Computed values

- triclinic CuTa2O6(001) surface (P-1), 11.9 Å slab: r2SCAN+D3(BJ)-ATM (remark: not the ground state) surface energy 1.54 J m-2
- orthorhombic Ti3Ga(001) surface (Pmmn), 10.2 Å slab: r²SCAN surface energy 1.93 J m-2
- SrMg2Cu2Sn2 (R-3m), (11-20) surface, 11.2 Å film: PET-MAD-S 1.6 (machine-learned potential) surface energy 0.88 J m-2
- tetragonal VPd(001) surface (P4/nmm), 5.9 Å slab: MEAM (force field) surface energy 2.45 J m-2
- CsCl-type ScIr(110) surface, 6.8 Å slab: PET-OMAD-S (machine-learned potential) surface energy 2.01 J m-2
- tetragonal HfFeGe(001) surface (P4/nmm), 12.4 Å slab: MACE-MPA-0 (machine-learned potential) surface energy 1.17 J m-2
- MnAgZn (P4/nmm), (110) surface, 5.9 Å film: PET-OMat-S (machine-learned potential) surface energy 1.33 J m-2
- monoclinic UPb2TeO8(001) surface (P2_1/c), 7.9 Å slab: GGA-PBEsol surface energy 0.60 J m-2
- tetragonal V2Sn(101) surface (I4/mmm), 6.1 Å slab: r²SCAN surface energy 1.98 J m-2
- tetragonal BaPt4Si4(100) surface (I4/m), 16.9 Å slab: GGA-PBEsol surface energy 1.37 J m-2
- rhombohedral BaAgZn2(11-20) surface (R-3m), 6.7 Å slab: r2SCAN+SOC surface energy 0.70 J m-2
- orthorhombic Rb2AgNbSe4(100) surface (Fddd), 7.5 Å slab: r²SCAN (remark: doubtful: it includes the strain energy of another functional's geometry) surface energy 0.92 J m-2
- monoclinic InGa3Al2P6(100) surface (C2), 11.7 Å slab: HSE surface energy 0.91 J m-2
- monoclinic Cr2AgS4(001) surface (C2/m), 15.8 Å slab: r²SCAN (remark: doubtful: it includes the strain energy of another functional's geometry) surface energy 1.06 J m-2
- SC16 GaAs(001) surface (Pa-3), 6.9 Å slab: GGA-PBEsol surface energy 0.39 J m-2 [measured: GaAs (zinc-blende, F-43m): surface energy = 0.86 J/m² ((110) face)]
- trigonal SrMgAu2Ga2(10-10) surface (P-3m1), 3.9 Å slab: PET-OMat-S (machine-learned potential) surface energy 0.87 J m-2